Simulation summary

At the PBEsol level, Al$_{2}$RuNb (P4/mmm) shows an elastic stiffness coefficient c$_{33}$ of 245.8 GPa, an elastic stiffness coefficient c$_{44}$ of 122.2 GPa and a VRH Poisson's ratio of 0.266.